formula, case, theory, remark, result
"Sc/Cl co-substituted polar orthorhombic ZrO₂, Sc at 3.12% of the cation sublattice and Cl at 1.56% of the anion sublattice", "σ = 0, Zr₃₁ScO₆₃Cl SQS (one configuration), monodomain, direction 1 = longest axis, direction 3 = +P defined from the fluorite structure", LDA, not checked against measurements, "d33 -3.8 pm/V; d31 -0.9 pm/V; d32 -3.0 pm/V; d15 -2.4 pm/V; d24 8.9 pm/V; d33,f piezo coefficient of a clamped thin film (c-axis direction) -5.14 pm/V"
"t-ZrO₂ (space group P42/nmc) with 6.25% Ge placed in adjacent cation planes in turn, the planes perpendicular to b of the polar phase", fully relaxed Zr₃₀Ge₂O₆₄ supercell, HSE, the same calculation in r2SCAN+rVV10 missed its lab check, one third of the trace of the static dielectric tensor at fixed strain 38.0; lowest principal static κ at fixed strain 20.3; intermediate principal static κ at fixed strain 44.5; largest principal static dielectric constant at fixed strain 49.1
"wurtzite ZnO(0001) hydroxylated with 5.6 bridging OH per nm², after adsorption of 7.4 HF per nm²", "removal of one surface atom as ZnF2(g), 1.08 nm² supercell", r2SCAN+rVV10, "not checked against measurements; a rebuilt layer, which a real surface needn't reach; an upper bound; the polar slab has an unscreened field", "energy cost of removal at the easiest site found, with any ligands abstracted from the surface 4.22 eV"
amorphous In-Ga-O with In:Ga = 1:1, "In atom (neighbours O at 2.13, 2.13, 2.24, 2.30 and 2.37 Å; H at 1.88 Å; nearest metal In at 3.15 Å; 1.88 Å from the defect) at an O vacancy holding one H (charge +1; as H on metal; the missing O was bonded to 2 In and 1 Ga; nearest metals In at 1.8 Å, In at 2.0 Å, Ga at 2.8 Å, In at 3.6 Å and Ga at 3.7 Å)", r²SCAN, "not checked against measurements; a learned potential made the glass; includes a lasting rearrangement of the glass; without the cell's charged background, about 0.2 eV higher per unit of positive charge; with the core hole its sign may differ", initial-state In 1s core-level binding energy shift relative to the In average in the defect-free film 0.03 eV; initial-state In 1s core-level shift (CLS) from the same atom's binding energy in the pristine structure 0.53 eV
gas-phase dissociation TaEt⁺ (rearranged) → Ta⁺ + C2H5, -, ωB97M-V//ωB97X-D3(BJ), not checked against measurements; an atom's spin-orbit lowering may be too small, energy of dissociation at 0 K 3.26 eV
amorphous In-Ga-Zn oxide (In:Ga:Zn = 4:2:3), "O atom (bonded to 3 In; 3.43 Å from the defect) at interstitial H (charge +1; as a hydroxyl; nearest metals Zn at 2.4 Å, In at 2.4 Å, In at 2.7 Å, In at 2.8 Å and In at 3.0 Å)", LAK on r2SCAN geometries, such values missed their lab check; a learned potential made the glass, ¹⁷O quadrupolar coupling constant C_Q 4.49 MHz
amorphous In-Ga-O with In:Ga = 1:5, "O atom (neighbours Ga at 1.88 Å (which has 4 O), Ga at 1.95 Å (6 O), In at 2.08 Å (5 O); H at 2.21 Å; 2.21 Å from the defect) at an O vacancy holding two H (charge +1; as two H on metals; the missing O was bonded to 1 In and 3 Ga; nearest metals Ga at 2.1 Å, Ga at 2.3 Å, In at 2.3 Å, Ga at 2.9 Å and In at 3.6 Å)", r²SCAN, a learned potential made the glass; the structure isn't a minimum in HSE06; this form is never the stable one in HSE06, ¹⁷O isotropic hfcc -28.7 MHz; principal value of A(¹⁷O) with the smallest magnitude -11.2 MHz; ¹⁷O HFC tensor principal value of intermediate magnitude -11.8 MHz; principal ¹⁷O HFCC (largest in magnitude) -63.2 MHz
amorphous Al2O3 with 7.2 OH per nm², "reaction [C6H5O]* + MoCl5 → Cl* + [C6H5O]MoCl4 at a full inhibitor layer of phenol (bound by phenol + OH* → C6H5O* + H2O; 3.6 per nm²), less one molecule per cell,, 1.11 nm² cell, gas at 10 Pa", transition-state theory on rev-vdW-DF2//r2SCAN+rVV10, "not checked against measurements; from a constrained structure, not a true saddle; one patch of a glass that a learned potential made; the products lie above the transition state; the slab has a lower form; with estimated vibrations", "Arrhenius activation energy at 400 °C, relative to the adsorbed state 0.95 eV; lg(k/s⁻¹) for the reaction starting from the adsorbed state, 400 °C 6.1; base-10 logarithm of the reactive sticking coefficient, 400 °C -3.2"
C-on-O substitutional defect near the amorphous Al₂O₃/amorphous InGaZnO₄ heterointerface, "within non-crystalline InGaZnO₄, 6.3 Å from interface no. 2", HSE, one site in one model; shallow levels aren't counted; includes a wider rearrangement of the stack, only stable charge state within the gap of amorphous InGaZnO₄ 4 e
overall reaction Mo(C₆H₆)₂(g) + 2 SiH₂I₂(g) = MoSi₂(s) + 2 C₆H₆(g) + 4 HI(g), -, ωB97M(2) with measured sublimation enthalpies and rev-vdW-DF2's formation energy of the solid, the same calculation in ωB97M-V missed its lab check, ΔH_298K for the reaction -0.46 eV
gas-phase reaction InBr3(OMe2) → InBr3 + Me2O, -, a collision-limit estimate on ωB97M(2)//PBE0-D3(BJ), not checked against measurements, "upper-bound log10 k(p→∞) at 200 °C, with k in s⁻¹ 7.3; upper-bound log10 k(p→∞) at 300 °C, with k in s⁻¹ 9.1; upper-bound log10 k(p→∞) at 400 °C, with k in s⁻¹ 10.4"
"barium-doped ZrO₂ in the polar Pca2_1 phase, Ba on 3.12% of cation sites with compensating V_O on 1.56% of O sites", "uniform cation-plane-crossing switching path through Pbcm (oxygen crosses), (111) film, ε_biax = -1%, one quasirandom Zr₃₁BaO₆₃ cell", LDA, not checked against measurements, "ΔE_sw (switching barrier) 120.8 meV per formula unit; E_reversed − E_initial (dopants fixed in place) -2.6 meV per formula unit; spontaneous polarisation along c, taken as half the switched charge 62.0 μC cm⁻²"